We ran PET-OMat-S (machine-learned potential) on Nb2WCo4Ni (space group Pmmm) (remark: without LO-TO splitting) and found that its ω$_{max}$(Γ) is 243 cm^-1. We ran PBEsol on BeO (space group P42/mnm) and found that its min. optical phonon freq. at Γ (imag. as negative) is 181.3 cm^-1, its average ε$_∞$ is 3.045, its long-wavelength index of refraction (isotropic average) is 1.745 and its n$_e$ − n$_o$ is -0.016. Experiment gives BeO (P63mc) a refractive index of 1.71 (average index). Experiment gives BeO (bromellite, P63mc) a size of the birefringence of 0.015 (at 589 nm). Experiment gives BeO (wurtzite, P63mc) an electronic permittivity of 2.95. When V$_4$Re$_5$ (space group #139) is calculated with PBEsol, the formation energy from the elements is -0.26 eV atom⁻¹. When Ba5As2OSe (space group P4/mmm) is calculated with MS1, the V/N is 35.0 A^3/atom. We ran SCAN on Hf$_2$CoIn (space group #123) and found that its net magnetization is 0.33 Bohr magnetons per atom. When Sr2Au6Sn (space group Fm-3m) is calculated with PET-MAD-S 1.6 (machine-learned potential), the min. optical phonon freq. at Γ (imag. as negative) is 44.82 cm^-1. When InGa$_2$Al$_2$P$_5$ (space group #119) (-4.5% equibiaxial strain in (001)) is calculated with PBEsol, the theoretical band-gap energy is 0.94 eV. We ran rVV10 on Mn$_3$Al$_2$Si (space group #65) and found that its theoretical band-gap energy is 0.00 eV. We ran HSE06 on TaNbAl$_6$ (space group #65) (remark: doubtful: it includes the strain energy of another functional's geometry) and found that its formation energy from the elements is -0.46 eV atom⁻¹. When LaNaRb2F6 (space group I4/m, #87) is calculated with PET-MAD-S 1.6 (machine-learned potential), the formation energy from the elements is -3.54 eV atom⁻¹. When GdIn$_2$ (space group #191) is calculated with MACE-MPA-0 (machine-learned potential), the V/N is 26.3 A^3/atom. When MgLaNi2Sb2 (space group P-3m1) is calculated with PET-OMat-S (machine-learned potential), the V/N is 20.3 A^3/atom.